BaCo4HoO7 (space group Cmc21); r2SCAN+U; main component Vzz of the EFG tensor at Ba -12.3 ×10²¹ V/m²; quadrupole asymmetry parameter for barium 0.59; absolute value of the nuclear quadrupole coupling constant of barium 70.3 MHz; frequency of the uppermost Ba NQR line 37.2 MHz
AuInLaZn2 (space group I-4m2); DFT (r2SCAN); average Bader volume per La atom 23.5 Å^3; average Bader volume per Au atom 26.1 Å^3; average Bader volume per Zn atom 17.6 Å^3; average Bader volume per In atom 22.2 Å^3
Cu2Te3 (space group C2/m); r2SCAN+rVV10; volume 22.9 Å³ per atom
AlNi4Y (space group Cmmm); DFT (r2SCAN); Y 4d contribution to N(EF) in states per eV per Y atom 0.38; Ni 3d contribution to N(EF) in states per eV per Ni atom 0.46; Al 3p contribution to N(EF) in states per eV per Al atom 0.22
Ni3SiY (space group P4mm); DFT (r2SCAN); E_form -0.58 eV per atom
ScTe5Y4 (space group I4/mmm); r2SCAN+rVV10; B0 67 GPa
GeNi2Sr (space group Pmmn); DFT (r2SCAN); minimum Ni–Ge interatomic distance 2.38 angstrom; minimum Sr–Ni interatomic distance 2.98 angstrom
CuSrZn (space group C2/m); DFT (r2SCAN); Sr 4d contribution to N(EF) in states per eV per Sr atom 0.80; Cu 3d contribution to N(EF) in states per eV per Cu atom 0.087; Zn 3d contribution to N(EF) in states per eV per Zn atom 0.006
MoNb14Sn (space group P4/mmm); DFT (r2SCAN); calculated band gap including spin-orbit coupling 0.00 eV
Bi2K3LaO6 (space group P-3m1); DFT (r2SCAN); volume 20.6 Å³ per atom
Cu8Ni4Y (space group I4/mmm); DFT (r2SCAN); E_form -0.09 eV per atom
Pd3Sc (space group P63/mmc); DFT (r2SCAN); interband contribution to ε2 at 0.5 eV 38; interband contribution to ε2 at 0.75 eV 28; interband contribution to ε2 at 1 eV 30; interband contribution to ε2 at 1.25 eV 21; interband contribution to ε2 at 1.5 eV 16; interband contribution to ε2 at 2 eV 22
As4CaFe4Rb (space group P4/mmm); DFT (r2SCAN) (remark: metallic, and in good metals electrons carry most of the heat); Pugh's ductility index (B/G) 1.99; longitudinal speed of sound 3.88 km s⁻¹; vt 2.13 km s⁻¹; mean sound speed 2.38 km s⁻¹; Debye temperature 258 K; glass limit of κ_lat 0.60 W m-1 K-1
Ga3Mg2Ni (space group Cmcm); DFT (r2SCAN); volume 15.8 Å³ per atom
RbIn2CrBr6 (space group P21/c); r2SCAN+U+rVV10; volume 32.0 Å³ per atom
BrMoO4Tb (space group P-1); DFT (r2SCAN); electron effective mass me* at 16° to [101] 1.3 m_0; electron effective mass me* at 23° to [1−1−1] 1.9 m_0; electron effective mass me* at 21° to [110] 1.9 m_0
ordered Sr2PBr0.5Cl0.5 (space group P2/m); r2SCAN+rVV10 shifted to the HSE06 gap; long-wavelength limit of the optical refractive index n∞ 2.25; electronic part of the relative permittivity (εel) 5.06; index of refraction at 589 nm 2.52; long-wavelength birefringence 0.020; double refraction for 589 nm light 0.109; E_onset (direct absorption, α = 1/μm) 2.32 eV
MoSb2Sc6 (space group P-62m); DFT (r2SCAN); interband contribution to ε2 at 3 eV 15; interband contribution to ε2 at 5 eV 7.2
Ca4MnN4 (space group Pnma); r2SCAN shifted to the HSE06 gap; calculated absorption onset energy minus bandgap 0.01 eV; E_onset (direct absorption, α = 10/μm) 2.13 eV; α_direct at λ = 589 nm 5.9 per μm; ideal solar cell efficiency η (thickness L = 0.5 μm, direct absorption) 19.8 %
C24H20O4PRe (space group I-4); hybrid DFT (HSE06); calculated smallest valence-to-conduction band separation at the same k-point 4.99 eV; calculated band gap including spin-orbit coupling 4.89 eV; calculated minimum direct band gap with spin-orbit coupling 4.99 eV
Dy3ReO7 (space group C2221); r2SCAN shifted to the HSE06 gap; refractive index along the a axis at 589 nm 2.17; real part of the refractive index for E ∥ b at 589 nm 2.33; n (E ∥ c, λ = 589 nm) 2.23
Ta3Ru4Ga (space group P4/mmm); DFT (r2SCAN); volume 15.1 Å³ per atom
CaGa2Rh2 (space group P4/nmm); DFT (r2SCAN); real relative permittivity (n² − k²) at 633 nm -8.9; Im(ε) at 633 nm 18
GaIMnO6 (space group P-31c); DFT (r2SCAN); formation energy relative to the convex hull 160 meV per atom; cohesive energy (E_coh) 3.90 eV per atom; density 5.63 g/cm³; energy of formation including the spin-orbit interaction -1.185 eV per atom
Cl8InScSn2 (space group P-1); r2SCAN+rVV10; number of electrons in occupied 5p states per Sn atom 1.3; number of electrons in occupied 3p states per Cl atom 5.4; DOS-weighted average of E − E_VBM over occupied Cl 3p states -2.75 eV
Mg3P8Si6 (space group P4332); r2SCAN shifted to the HSE06 gap; α_direct at λ = 589 nm 0.00 per μm; ideal solar cell efficiency η (thickness L = 0.5 μm, direct absorption) 8.2 %
AsCuF5 (space group C2/c); r2SCAN+U+rVV10; volume 12.9 Å³ per atom
Mg3PdSc4 (space group P4/mmm); DFT (r2SCAN); slope of ln(magnetic moment) vs. ln(volume) 2.04; bulk modulus 57.8 GPa
AgCaISe (space group R-3m); r2SCAN+rVV10; volume 28.9 Å³ per atom
ordered La3SbTe1.5Se0.5 (space group C2/m); r2SCAN+rVV10; number of electrons in occupied 5d states per La atom 2.1; EF-referenced center of mass of the occupied La 5d partial DOS -2.96 eV; number of electrons in occupied 4f states per La atom 0.2; EF-referenced center of mass of the occupied La 4f partial DOS -2.06 eV; number of electrons in occupied 5s states per Sb atom 1.5; EF-referenced center of mass of the occupied Sb 5s partial DOS -9.36 eV
AsK2NaO4 (space group P21/m); r2SCAN shifted to the HSE06 gap; real part of the refractive index for E ∥ b at 589 nm 1.59; index of refraction at 589 nm along a principal axis tilted 27° from a 1.60; index of refraction at 589 nm for light polarized 24° from the c-axis 1.61
Br8Li3MgTl3 (space group R-3m); r2SCAN+rVV10; E_form -1.38 eV per atom